Task: estimate the ωB97M-V/SMD//B3LYP-D4 result for Si–Si bond cleavage by aqueous HF<sub>2</sub>⁻ at the (100)-like SiF<sub>2</sub>-Si edge site of the H-terminated Si10 cage cluster (with 3 extra explicit water molecules and 1 M etchant, via an associative route) (remark: this method missed its lab check; the change with temperature is unreliable; rough, as its top isn't a saddle).
Answer: Δ‡G at 80 °C (greatest increase from the reactants or any preceding local minimum) 45.9 kJ mol⁻¹ and log10 of the per-bond transition state theory rate in s⁻¹ at 80 °C in 1 M etchant 6.1

Task: estimate the ωB97M-V/SMD//B3LYP-D4 result for the aqueous cleavage of the Si-N bond of Si(NH2)2F-NHSiH3 (a cluster model of silicon nitride) by water (helped by H2SO4) (3 further explicit waters, etchant at 1 mol/L, its parts already together, associative path) (remark: this method missed its lab check; the change with temperature is unreliable; probably overstates the barrier, as another protonated group would leave first; ωB97M-V's Si-N barriers are far below those from measured etch rates).
Answer: Δ‡G at 80 °C (greatest increase from the reactants or any preceding local minimum) 76.6 kJ mol⁻¹, log10(k<sub>Eyring</sub>/s⁻¹) per bond at 80 °C with 1 mol/L pre-associated etchant 1.5, Δ‡G at 160 °C (greatest increase from the reactants or any preceding local minimum) 77.2 kJ mol⁻¹ and log10(k<sub>Eyring</sub>/s⁻¹) per bond at 160 °C with 1 mol/L pre-associated etchant 3.7

Task: estimate the ωB97M-V/SMD//B3LYP-D4 result for the hydrolysis of the Si–C bond in SiF<sub>3</sub>-CH<sub>2</sub>CH<sub>2</sub>SiH<sub>3</sub> (a cluster model of SiC or SiCO) by water in aqueous solution (microsolvated by 3 additional waters, in pure water, associative channel) (remark: this method missed its lab check; the change with temperature is unreliable).
Answer: Δ‡G at 80 °C (greatest increase from the reactants or any preceding local minimum) 158.0 kJ mol⁻¹, log10 of the pseudo-first-order Eyring rate constant per bond in s⁻¹ at 80 °C in pure water -10.5, Δ‡G at 160 °C (greatest increase from the reactants or any preceding local minimum) 172.2 kJ mol⁻¹ and log10 of the pseudo-first-order Eyring rate constant per bond in s⁻¹ at 160 °C in pure water -7.8

Q: What does ωB97M-V/SMD//B3LYP-D4 give for the aqueous cleavage of the As-O bond of As(OH)2-OAs(OH)2 (a cluster model of the native oxide of a III-V compound of As) by HF with H3O⁺ (microsolvated by 3 additional H2O, c(preassociated etchant) = 1 mol/L, direct path without an adduct) (remark: this method missed its lab check; the change with temperature is unreliable)?
A: The Δ‡G at 80 °C (greatest increase from the reactants or any preceding local minimum) is 61.3 kJ mol⁻¹ and the log10(k<sub>Eyring</sub>/s⁻¹) per bond at 80 °C with 1 mol/L pre-associated etchant is 3.8.